Calculated properties

At the hybrid DFT (HSE06) level, ordered AlGaS2.5Se0.5 in C2 shows a mean atomic volume of 18.1 Å^3/atom.
According to GLLB-SC, ZnCd2Mg3Te6 in P-4m2 has a hole eff. mass (directional harmonic avg.) of 0.355 m_0.